First-principles data

Q: What does r2SCAN+rVV10 give for the (110) surface of NaMg2GaTe4 in Pc?
A: The surface energy γ is 0.36 J/m².

Q: What does r2SCAN+rVV10 give for Sr3SnS(100) surface in Pnma, no. 62?
A: The VBM depth below vacuum is 2.11 eV.

Q: What does DFT-LDA give for ScHf6Zr3N12(001) surface in P2/m, no. 10?
A: The work function φ is 4.16 eV.

Task: estimate the r2SCAN+U result for KCu3Ni3Sc(P2O7)4 in P1, no. 1.
Answer: calculated Eg (direct) 1.76 eV

Q: What does r2SCAN+rVV10 give for LiMg2Te2I in Cmc21, no. 36?
A: The bulk modulus B is 28 GPa.

Task: estimate the r2SCAN meta-GGA result for LaCo8NiSi4 in I4/mcm, no. 140.
Answer: magnetic moment 0.63 μB/atom

Q: What does r2SCAN meta-GGA give for Ti2BN in R-3m, no. 166?
A: The crystal density is 4.90 g/cc, the signed distance to the hull of all other phases (positive above) is 32 meV per atom, the E_coh is 6.52 eV/atom and the DOS(EF) is 0.25 per eV per atom.

Q: What does the study of adsorption in HSE06+D4 (starting from r2SCAN's structures) give for ordered Mg0.5Zn0.5F2(010) surface in Cmmm, no. 65?
A: The E_ads of CO (HSE06+D4) is -0.51 eV.

Q: What does rev-vdW-DF2 give for KXe34Cl in P-6m2, no. 187?
A: The ΔHf is -0.18 eV/atom.

Task: estimate the r2SCAN meta-GGA result for Ti2TaC3 in C2/m, no. 12.
Answer: magnetic moment 0.00 μB/atom

Q: What does r2SCAN meta-GGA give for GeSi6C7 in R3?
A: The magnetic moment is 0.00 μB/atom.

Task: estimate the HSE06, as a correction to r2SCAN+rVV10 result for Ca3Cd7(OH)10Cl10(10-10) surface in P3m1, no. 156.
Answer: ionization energy (HSE06) 8.34 eV and HSE06 electron affinity of the most stable surface 4.00 eV